r2SCAN+rVV10 predicts that monoclinic KTl2IrCl8 [P2/m] has a shortest Ir–Cl bond length of 2.30 Å, a shortest Tl–Cl bond length of 2.82 Å and a shortest K–Cl bond length of 3.18 Å.
r²SCAN gives cubic Ba2PuAmO6 [Fm-3m] a formation enthalpy of -3.17 eV/atom.
r²SCAN predicts that tetragonal CaRhP [I41md] has a small-sphere absorption in water over the 400–700 nm range of 21 μm²/μm³ and a small-sphere absorption in water over the 700–1350 nm range of 7.9 μm²/μm³.
r²SCAN gives the 121Sb Mössbauer spectrum of RbCoSbF6 [P3] a Sb isomer shift relative to InSb of -8.43 mm/s, an antimony nuclear quadrupole coupling e²Qq of 8.72 mm/s, a Sb-site Vzz of -19.9 ×10²¹ V/m² and a (Vxx − Vyy)/Vzz at the Sb site of 0.00.
r²SCAN gives tetragonal Ti2TaCu [P4/mmm] a Bader volume averaged over Ti sites of 11.6 Å3, a Bader volume averaged over Ta sites of 23.0 Å3 and a Bader volume averaged over Cu sites of 18.0 Å3.
r2SCAN+U gives trigonal LaCrSnO6 [P-31c] a magnetic Curie temperature of 33 K, a mean-field critical temperature of 41 K, a ΘCW of 41 K, a total magnon bandwidth W_mag of 28 meV, a magnon stiffness of 111 meV Å² and an exchange stiffness constant of 0.37 pJ/m.
r²SCAN gives orthorhombic KSmF4 [Pnma] a Pugh's ductility index (B/G) of 2.09, a longitudinal elastic wave velocity (vl) of 4.74 km/s, a transverse wave speed cT of 2.56 km/s, an average sound velocity of 2.86 km/s, a Debye temperature θD of 349 K and a lower limit of lattice thermal conductivity of 0.92 W/(m K).
r²SCAN predicts that cubic HfGa12 [Im-3] has a Bader volume averaged over Hf sites of 15.0 Å3 and a Bader volume averaged over Ga sites of 18.0 Å3.